[r2SCAN meta-GGA] amorphous multicomponent oxide with In, Ga and Zn cations in a mole ratio of 3:2:1, In atom (bonded to 5 O at 2.05 to 2.29 Å), defect-free, quenched sample 1 (remark: such values missed their lab check, which had only other elements; a learned potential made the glass): ¹¹⁵In NMR quadrupolar coupling parameter C_Q = 202 MHz, electric field gradient asymmetry parameter = 0.69
[r2SCAN-D4//ωB97X-D3(BJ)] gas-phase ion-pair formation e⁻ + AsH(iPr) → AsH⁻ + iPr⁺ + e⁻ (remark: not checked against measurements): E_th (thermochemical, 0 K) = 8.49 eV
[r2SCAN meta-GGA] zinc blende boron nitride, B-site C, charge +1: separation between the carbon atom and each of its 4 nearest nitrogen atoms = 1.51 Å, spring constant along the C–N axis for each of the 4 nearest N atoms = 8.0 eV/Å²
[r2SCAN ΔSCF on r2SCAN+rVV10 geometries] bare Ru(0001), Cl atom (bonded to 3 Ru of the surface) of reacted WOCl4 (split into Cl3OW (on Ru) and Cl (on Ru)), coverage 0.99 per nm² (remark: not checked against measurements; other products may be lower): Cl 2p3/2 binding energy shift relative to Cl bonded to W in gas-phase WOCl₄ (work function of the adsorbate-free surface added) = -2.10 eV, initial-state component of the Cl 2p3/2 binding energy shift with respect to Cl bound to W in gaseous WOCl₄, vacuum-referenced by adding the adsorbate-free surface's work function = 0.62 eV, final-state contribution to the Cl 2p3/2 core-level shift relative to Cl bonded to W in gas-phase WOCl₄, with the work function of the adsorbate-free surface added = -2.72 eV
[scalar-relativistic PBE0] pair of neutral Cl and Mo atoms in vacuum, lowest electronic state found, relative to the separate atoms (remark: not checked against measurements): interaction energy at a separation of 0.6 Å = 756.4 eV, interaction energy at a separation of 0.7 Å = 465.5 eV, interaction energy at a separation of 0.8 Å = 292.8 eV, interaction energy at a separation of 0.9 Å = 183.3 eV, interaction energy at a separation of 1 Å = 114.9 eV, interaction energy at a separation of 1.1 Å = 73.91 eV
[B2GP-PLYP-D3(BJ)//ωB97X-D3(BJ)] gaseous ZrCl3(NEtMe), name: trichloro(ethylmethylamido)zirconium (remark: not checked against measurements): vertical IP = 9.17 eV, adiabatic IE = 8.50 eV, vertical electron affinity = 0.27 eV, AEA = 0.92 eV, anion vertical detachment energy = 1.46 eV
[DLPNO-CCSD(T)/CBS//B3LYP-D4 plus ωB97M-V/SMD solvation] NH₃ + Ge(OH)₂(GeH₃)₂ reaction yielding GeH₄ + Ge(OH)₂(NH₂)(GeH₃) in water, undissociated molecules at 1 mol/L in pure water, no explicit solvent (remark: checked against only a few measurements): reaction free energy at 25 °C = 7.6 kJ mol⁻¹
[LAK on r2SCAN geometries] low-density amorphous InGaZnO₄ (5.53 g/cm³), O atom (bonded to 3 In and 1 Zn; 3.66 Å from the defect) at interstitial H (charge -1; as a hydroxyl; nearest metals Ga at 2.4 Å, In at 2.6 Å, In at 2.8 Å, Ga at 2.8 Å and In at 2.8 Å) (remark: such values missed their lab check; a learned potential made the glass; the structure isn't a minimum in HSE06; metals trap two of the electrons, and in HSE06 such forms are almost never as stable as charge +1; includes a lasting rearrangement of the glass): NQCC C_Q for ¹⁷O = 0.54 MHz
[r2SCAN meta-GGA] diffusion of the Si self-interstitial in bulk NiSi2 (remark: this method missed its lab check; the defect's lowest form includes an antisite, and might come apart): barrier to migration = 1.14 eV
[harmonic transition-state theory on r2SCAN+rVV10//rev-vdW-DF2] formation of Al(CH₃CH(CH₃)O)* and I* from Al(CH₃CH(CH₃)O)I* on the Al-terminated (110) facet of Al₃Ti (remark: the same calculation in rev-vdW-DF2 missed its lab check on barriers): log₁₀ of the forward rate constant k_f (s⁻¹) at 200 °C = 5.3, log₁₀ of the forward rate constant k_f (s⁻¹) at 300 °C = 6.7, log₁₀ of the forward rate constant k_f (s⁻¹) at 400 °C = 7.7, log10 of the reverse rate constant in s⁻¹ at 300 °C, per site at unit coverages = 12.5
[DD-r2SCAN] monoclinic gallia, O-site Te, on the O site with 3 Ga neighbours at a mean 1.91 Å, net spin 0 μB at charge +6 and 1 μB at charge +5, in a metastable form at charge +6 (remark: it has rearranged away from the named sites; the same atoms are lower as another defect; one charge is never the lowest (negative U); an unsure charge correction): charge-state transition level (+6/+5) referenced to the VBM = 2.21 eV, charge-state transition level (+6/+5) under the CBM = 3.33 eV
[PBE0-D3(BJ)//ωB97X-D3(BJ)] gas-phase electron-impact dissociative ionization e + TeHI → TeH⁺ + I + 2e (remark: not checked against measurements): E_th (thermochemical, 0 K) = 10.71 eV
[transition-state theory on r2SCAN+rVV10 (no better than guessing on published processes)] clean Cu(111) vs. amorphous HfO₂ with 6.7 OH/nm², initial uptake of HfI4 after the inhibitor butanethiol (100 Pa; a layer with a one-molecule gap in each cell wherever it stays), precursor at 10 Pa (remark: this method missed its lab check on sticking probabilities; first steps on ideal surfaces, not a film's selectivity; one patch of a glass that a learned potential made; the limits are for a further step that takes 1 s or no time; this approach missed its lab check on selectivity; uptake on Cu(111) is rough; uptake on HfO2 is rough): lower bound on log10 of the ratio of uptake rates, Cu(111) to HfO₂, at 150 °C = -15.6, lower bound on log10 of the ratio of uptake rates, Cu(111) to HfO₂, at 250 °C = -15.9, upper limit of the log10 uptake-rate ratio Cu(111)/HfO₂ at 150 °C = -11.7, upper limit of the log10 uptake-rate ratio Cu(111)/HfO₂ at 250 °C = -10.6
[r2SCAN meta-GGA] amorphous indium gallium oxide with an atomic In:Ga ratio of 1:1, O atom (bonded to 1 In and 3 Ga; 2.54 Å from the defect) at an O vacancy holding one H (charge -1; as H on metal; the missing O was bonded to 3 In and 1 Ga; nearest metals Ga at 1.7 Å, In at 1.8 Å, In at 2.5 Å, Ga at 3.6 Å and Ga at 3.7 Å) (remark: such values missed their lab check; a learned potential made the glass; metals trap two of the electrons, and in HSE06 such forms are almost never as stable as charge +1): NQCC C_Q for ¹⁷O = -3.44 MHz, electric field gradient asymmetry parameter = 0.37
[DFT-LDA] layered hexagonal AlN co-doped with 25 cat% Mg and 12.5 cat% Ta, held flat, clamped to the wurtzite phase's (0001) plane at +1% biaxial strain, one quasi-random Al30Mg12Ta6N48 cell (remark: not checked against measurements): energy referenced to the wurtzite film = 125.8 meV per formula unit
[transition-state theory on HSE06-D3(BJ)//r2SCAN+rVV10 with a ωB97M-V cluster correction] Si(001)-(2×1):Cl surface, apart from the reacting sites, reaction H2S(g) → SH* + H* (dissociative adsorption) at the two atoms of one dimer (bare Si and bare Si), 2.36 nm² cell (remark: r2SCAN+rVV10 missed its lab check on barriers): log10 of the rate coefficient in s⁻¹ for crossing the barrier out of the adsorbed state at 400 °C = 9.9, log10 of the rate coefficient in s⁻¹ for crossing the barrier out of the adsorbed state at 600 °C = 10.5, log10 of the rate coefficient in s⁻¹ for crossing the barrier out of the adsorbed state at 800 °C = 10.9, log10 of the rate coefficient in s⁻¹ for crossing the barrier out of the adsorbed state at 1000 °C = 11.2